| compound | case | method | remark | solute segregation energy, referenced to a substitutional site in bulk CuAl2 (negative values favour segregation) [eV] |
|---|---|---|---|---|
| Al occupying a Cu site at the coincidence-site-lattice Σ5 (310)[001] symmetric tilt boundary in θ-CuAl2 | substituting for Cu on the boundary plane, one antisite atom per 0.91 nm² | r²SCAN | not checked against measurements | 0.00 |